First-principles data

RPBE//r2SCAN+rVV10 predicts that the etch step (*N)2(*NH)Si(NH2) + HF(g) → (*N)(*NH)SiF(NH2) + *NH (HF breaking the Si-N back bond (to *N), with a neighbouring group of the surface as the proton's relay) on amorphous Si3N4 slab bearing 4.3 NH2 and 4.3 NH per square nanometer of surface (Si center with Si-N distances of 1.71, 1.71, 1.81 and 1.85 Å before reaction, 1.85 Å bond cleaved, 1.16 nm² simulation cell) (remark: r2SCAN+rVV10 missed its lab check on barriers; a higher saddle may lie on the way; its edge-sharing tetrahedra may be unusually reactive; one patch of a glass that a learned potential made; one site of one small amorphous model; the saddle covers only a later part of the step; the saddle covers only part of the step; the surface is metastable, as it has a lower form) has a reverse barrier of 2.20 eV.